Calculations on the Sc$_{\mathrm{Ti}}$ defect (12-fold site) in Co$_{2}$Ti$_{5}$ (space group P$\bar{1}$) (1 out of 20) with MS-B86bl (remark: doubtful: it includes the strain energy of another functional's geometry) yield a substitution energy of 0.91 eV.
With r2SCAN, we obtain for HgIn2PbI3Cl (space group Cm) a crystal density of 6.018 g/cm³, a mean distance to the closest neighbouring atom of 3.171 angstrom, a unit cell dimension a of 13.40 angstrom, a unit-cell parameter b of 4.570 angstrom, a lattice parameter c of 10.14 angstrom and a conventional unit-cell parameter β of 110.5 degrees.
With r2SCAN, we obtain for Bi$_{4}$SnSc$_{5}$ (space group I4/m) a near-Fermi-level density of states (DOS, window half-width ≈ 0.4 eV) of 0.296 states/eV per atom.
With HISS+SOC, we obtain for ZrLa$_{2}$CaO$_{6}$ (space group R$\bar{3}$) a calculated lowest direct bandgap of 6.744 eV and a m$_{h}$* (harmonic average over directions) of 1.719 m_e.